Computed values

trigonal Hg2MgSeTe2 (P3m1), strained +0.75% in shear between [0001] and [11-20]; PET-OMAD-S+D3(BJ) (machine-learned potential); strain energy E_s 0.051 meV per atom; shear component of the stress tensor 0.072 GPa
1T-tin(IV) selenide (P-3m1), +1% [11-20] uniaxial strain; LDA; strain energy E_s 0.679 meV per atom; uniaxial stress σ (positive in tension) 0.881 GPa
wurtzite AlP (P63mc), +1% uniaxial strain along [1-100]; GFN1-xTB (tight binding); strain energy E_s 0.674 meV per atom; uniaxial stress σ (positive in tension) 1.003 GPa
orthorhombic TiWO4 (Cmmm), +2.4% [010] uniaxial strain, lateral dimensions fixed; CHGNet 0.3.0 (machine-learned potential) (remark: doubtful: it relaxed to a cell whose proportions differ from the given one's by over 8%); strain energy E_s 5.549 meV per atom; uniaxial stress σ (positive in tension) 6.076 GPa
ZrSeTe, sheet, +1% uniaxial strain in its plane, at right angles to a shortest lattice vector; PET-MAD-S 1.6 (machine-learned potential); strain energy E_s 0.764 meV per atom; uniaxial stress as force per unit width (positive for tension) 0.560 N/m
tetragonal Na2K2OI2 (I4/mmm), strained +5.4% in shear between [100] and [001]; PBEsol; strain energy E_s 1.426 meV per atom; shear component of the stress tensor 0.282 GPa
monoclinic FeRuTe2Se2 (P2/m), under biaxial strain of +1.5% in the (100) plane, other dimensions fixed; PBE (remark: doubtful); strain energy E_s 6.954 meV per atom; average in-plane normal stress (+ tensile, − compressive) 3.663 GPa
rhombohedral Pb4S3Se (R-3m), -2% (0001) biaxial strain; optB88-vdW; strain energy E_s 5.718 meV per atom; average in-plane normal stress (+ tensile, − compressive) -1.643 GPa
NbW2ReS8 (Pmm2), -2.4% biaxial strain in the (010) plane, other dimensions held; rev-vdW-DF2 (remark: doubtful); strain energy E_s 15.36 meV per atom
Ge2Si3 (R-3m), +1.5% biaxial strain in the (11-20) plane; GFN1-xTB (tight binding); strain energy E_s 4.864 meV per atom; average in-plane normal stress (+ tensile, − compressive) 2.238 GPa
AgTaO3 (Pm-3m), +4.5% biaxial strain in the (001) plane, other dimensions held; PET-OMat-S (machine-learned potential); strain energy E_s 70.22 meV per atom; average in-plane normal stress (+ tensile, − compressive) 17.24 GPa
Mn2Ti Laves phase, +2% (0001) biaxial strain; SevenNet-0 (machine-learned potential); strain energy E_s 6.423 meV per atom; average in-plane normal stress (+ tensile, − compressive) 3.982 GPa
orthorhombic WGeSi (Cmcm), under biaxial strain of +2% in the (010) plane, other dimensions fixed; r2SCAN; strain energy E_s 17.12 meV per atom; average in-plane normal stress (+ tensile, − compressive) 9.389 GPa
GaAlNP (P3m1), -2% uniaxial strain along [11-20]; PBEsol; strain energy E_s 2.389 meV per atom; uniaxial stress σ (positive in tension) -2.505 GPa
lead dichloride (PbCl2), ultrathin sheet, biaxially strained in plane by +4.5%; PBE; strain energy E_s 14.93 meV per atom; mean in-plane 2D stress (positive = tensile) 0.883 N/m
orthorhombic SnTiBa2O6 (Pmm2), under biaxial strain of +2.4% in the (100) plane, other dimensions fixed; MACE-MPA-0 (machine-learned potential); strain energy E_s 12.92 meV per atom; average in-plane normal stress (+ tensile, − compressive) 5.715 GPa
tetragonal Al2CuAg (P4mm), -1.5% [100] uniaxial strain; EAM (force field); strain energy E_s 1.117 meV per atom; uniaxial stress σ (positive in tension) -1.563 GPa
orthorhombic Sn2Cu3Ag3 (Pmm2), strained +1.5% in shear between [010] and [100]; PET-OMAD-S (machine-learned potential); strain energy E_s 0.282 meV per atom; shear component of the stress tensor 0.427 GPa
cubic Zn4Te3S (P-43m), -2.4% (001) biaxial strain; Stillinger-Weber (force field); strain energy E_s 9.934 meV per atom; average in-plane normal stress (+ tensile, − compressive) -2.692 GPa
monoclinic SiSn (Cm), under biaxial strain of +2% in the (001) plane, other dimensions fixed; PBE; strain energy E_s 8.451 meV per atom; average in-plane normal stress (+ tensile, − compressive) 2.310 GPa
cubic NiCu7 (Fm-3m), -0.8% (001) biaxial strain; EAM (force field); strain energy E_s 0.673 meV per atom; average in-plane normal stress (+ tensile, − compressive) -1.171 GPa
rhombohedral B2NP (R3m), -0.8% (0001) biaxial strain; PBEsol; strain energy E_s 1.920 meV per atom; average in-plane normal stress (+ tensile, − compressive) -4.203 GPa
Cr3Si-type trimolybdenum silicide, -3% (110) biaxial strain; PBE; strain energy E_s 39.31 meV per atom; average in-plane normal stress (+ tensile, − compressive) -14.73 GPa
InTaAs2Cl2 (Pm), +0.8% biaxial strain in the (001) plane; PBE+D3(BJ); strain energy E_s 0.426 meV per atom; average in-plane normal stress (+ tensile, − compressive) 0.421 GPa
rhombohedral Sn3SiO8 (R-3), -1% (0001) biaxial strain; MACE-MPA-0 (machine-learned potential); strain energy E_s 3.534 meV per atom; average in-plane normal stress (+ tensile, − compressive) -5.589 GPa
hcp Rh (P63/mmc), +2.4% uniaxial strain along [11-20]; GFN1-xTB (tight binding); strain energy E_s 3.817 meV per atom; uniaxial stress σ (positive in tension) 3.077 GPa
VSnSe3S, sheet, -1.6% biaxial strain in its plane; MACE-MPA-0 (machine-learned potential); strain energy E_s 3.998 meV per atom; mean in-plane 2D stress (positive = tensile) -1.056 N/m
MoGeSi (I4mm), +2.4% biaxial strain in the (001) plane; RPBE; strain energy E_s 19.24 meV per atom; average in-plane normal stress (+ tensile, − compressive) 8.436 GPa
cubic dipotassium sodium aluminum hexafluoride (K2NaAlF6) (Fm-3m), -2% (111) biaxial strain; PET-MAD-S 1.6 (machine-learned potential); strain energy E_s 3.437 meV per atom; average in-plane normal stress (+ tensile, − compressive) -2.157 GPa
hexagonal PbHgTi4C2 (P-6m2), +0.5% (11-20) biaxial strain; MACE-MPA-0 (machine-learned potential); strain energy E_s 0.611 meV per atom; average in-plane normal stress (+ tensile, − compressive) 1.272 GPa
MoSTe, ultrathin sheet, biaxially strained in plane by +3%; LDA; strain energy E_s 24.54 meV per atom; mean in-plane 2D stress (positive = tensile) 3.897 N/m
orthorhombic Co2CuO2S2 (Imma), -0.5% [001] uniaxial strain; SevenNet-0 (machine-learned potential) (remark: doubtful: it relaxed to a cell whose proportions differ from the given one's by over 8%); strain energy E_s 0.050 meV per atom; uniaxial stress σ (positive in tension) -0.409 GPa